DFT results

Compound, Symmetry, Theory, Result
CuLaO3, No. 62, hybrid DFT (HSE06), magnitude of the largest Cu magnetic moment within atomic spheres 0.99 Bohr magnetons
CeP6N12H4, No. 42, hybrid DFT (HSE06), computed smallest valence-to-conduction band separation at the same k-point 0.56 eV
C22H18Cu4I4N4S2, No. 2, r²SCAN + spin-orbit coupling, energy separation of the spin-split valence bands 0.00 meV; spin-splitting coefficient αVB 0.00 eV Å; conduction-electron spin splitting 0.00 meV; conduction-band spin-splitting constant α 0.00 eV Å
Pt9Mn2Mo, No. 123, DFT (r2SCAN), Mo 4d partial density of states at the Fermi level per eV per Mo atom 1.06; Mn 3d partial density of states at the Fermi level per eV per Mn atom 0.13; Pt 5d partial density of states at the Fermi level per eV per Pt atom 0.73